{"formula": "TiTa3Nb", "sg": "C2/m", "xc": "r2SCAN", "quadrupole coupling size (Nb) [MHz]": 10.6, "highest NQR line (Nb) [MHz]": 1.71}
{"formula": "TiTa₂Pt", "sg": "P4₂/mmc, no. 131", "xc": "r2SCAN", "quadrupole coupling size (Ta) [MHz]": 1114, "highest NQR line (Ta) [MHz]": 235}
{"formula": "CaPtAl₂", "sg": "Cmcm, no. 63", "xc": "r2SCAN", "quadrupole coupling size (Al) [MHz]": 10.0, "highest NQR line (Al) [MHz]": 3.00}
{"formula": "BaScOsO₆", "sg": "P312, no. 149", "xc": "r2SCAN", "quadrupole coupling size (Sc) [MHz]": 5.83, "highest NQR line (Sc) [MHz]": 1.25, "field gradient Vzz (O) [×10²¹ V/m²]": -5.08, "field gradient's asymmetry (O)": 0.86, "quadrupole coupling size (O) [MHz]": 3.14, "highest NQR line (O) [MHz]": 0.851}
{"formula": "KNaFe₂Cl₆", "sg": "C2/c, no. 15", "xc": "r²SCAN+U+rVV10", "quadrupole coupling size (Na) [MHz]": 0.569, "highest NQR line (Na) [MHz]": 0.325, "field gradient Vzz (Fe) [×10²¹ V/m²]": 16.1, "field gradient's asymmetry (Fe)": 0.23}
{"formula": "Hf₂NiZnN", "sg": "P4/nmm, no. 129", "xc": "r2SCAN", "quadrupole coupling size (Zn) [MHz]": 15.5, "highest NQR line (Zn) [MHz]": 4.66, "field gradient Vzz (N) [×10²¹ V/m²]": -3.37, "field gradient's asymmetry (N)": 0.00, "quadrupole coupling size (N) [MHz]": 1.66, "highest NQR line (N) [MHz]": 1.25}
{"formula": "Hf3Ti3CoAs2", "sg": "P-62m", "xc": "r2SCAN", "quadrupole coupling size (Ti) [MHz]": 12.0, "highest NQR line (Ti) [MHz]": 2.48, "field gradient Vzz (Co) [×10²¹ V/m²]": 7.65, "field gradient's asymmetry (Co)": 0.00, "quadrupole coupling size (Co) [MHz]": 77.7, "highest NQR line (Co) [MHz]": 16.6}
{"formula": "In2GeF6", "sg": "P-3m1", "xc": "r2SCAN", "quadrupole coupling size (Ge) [MHz]": 3.56, "highest NQR line (Ge) [MHz]": 0.594, "field gradient Vzz (F) [×10²¹ V/m²]": 12.9, "field gradient's asymmetry (F)": 0.14}
{"formula": "Cs₂PuO₂Br₄", "sg": "P2₁/c, no. 14", "xc": "r²SCAN+U", "quadrupole coupling size (O) [MHz]": 1.75, "highest NQR line (O) [MHz]": 0.524}
{"formula": "Y₃MgAgAu₂Al₂", "sg": "Amm2, no. 38", "xc": "r2SCAN", "quadrupole coupling size (Al) [MHz]": 2.95, "highest NQR line (Al) [MHz]": 0.879}
{"formula": "Sc2Ni2Al", "sg": "C2/c", "xc": "r2SCAN", "quadrupole coupling size (Ni) [MHz]": 16.8, "highest NQR line (Ni) [MHz]": 8.45, "field gradient Vzz (Al) [×10²¹ V/m²]": -1.73, "field gradient's asymmetry (Al)": 0.52, "quadrupole coupling size (Al) [MHz]": 6.14, "highest NQR line (Al) [MHz]": 1.76}
{"formula": "Na₂ZnMnO₄", "sg": "P2/m, no. 10", "xc": "r²SCAN+U", "quadrupole coupling size (Mn) [MHz]": 44.1, "highest NQR line (Mn) [MHz]": 12.8}
{"formula": "LiIn₂NpBr₆", "sg": "P2₁/c, no. 14", "xc": "r²SCAN+U", "quadrupole coupling size (In) [MHz]": 31.0, "highest NQR line (In) [MHz]": 5.10}
{"formula": "ullmannite-type PdSbS", "xc": "r2SCAN", "quadrupole coupling size (S) [MHz]": 8.64, "highest NQR line (S) [MHz]": 4.32}
{"formula": "ScCo₂SiB", "sg": "I4mm, no. 107", "xc": "r2SCAN", "quadrupole coupling size (B) [MHz]": 0.465, "highest NQR line (B) [MHz]": 0.233}
{"formula": "BaCaSn", "sg": "P4/nmm, no. 129", "xc": "r2SCAN", "quadrupole coupling size (Ca) [MHz]": 0.561, "highest NQR line (Ca) [MHz]": 0.120, "field gradient Vzz (Sn) [×10²¹ V/m²]": 3.07, "field gradient's asymmetry (Sn)": 0.00}